crystal	case	method	remark	isotropic ¹⁷⁷Hf hyperfine coupling a [MHz]	axial ¹⁷⁷Hf hyperfine coupling b (A∥ = a + 2b) [MHz]
baddeleyite-type HfO2	La_Hf defect, charge +2, spin 3/2, about C1 symmetry, nucleus: Hf with 7 O at 2.05 to 2.18 Å, 7.05 Å from the atom with the most spin	HSE06	a lower, rearranged state exists; the isotropic part lacks core polarization	-8.54	0.25